Simulation summary

Compound & Space group & System & Method & Calculated band gap [eV] \\
\hline
AlHfN$_2$F (11$\bar{2}$0) & No. 187 & 11.6 Å thick & optB88-vdW & 0.52 \\